DFT results

non-SCC DFTB (tight binding) predicts that a (10-10)-oriented surface of CSi (#194) (9.9 Å film) has a surface energy σ of 1.44 J/m2. In experiments on CSi (phase not stated), the mean surface energy is 2.8 J/m² (ceramic). DFT-LDA predicts that As₂CuMn₃ (#99) has a density of states within about 0.4 eV of the Fermi energy of 0.709 states/eV per atom, a spin polarization near the Fermi level of -26.17 % and a largest local spin magnetic moment μ_spin of 2.838 μB. RPBE gives a (100)-oriented surface of As₂Mo (#139) (8.4 Å film) a density of states within about 0.2 eV of the Fermi energy of 0.770 states/eV per atom. rev-vdW-DF2 predicts that a neutral vacant selenium site (site 1 of 4) in ordered Ta₀.₅Nb₀.₅WSe₄ (#25) (24-atom cell) has a mean outward displacement of first-shell atoms from the defect site of 0.182 angstrom and a largest displacement magnitude among host-lattice atoms of 0.352 angstrom.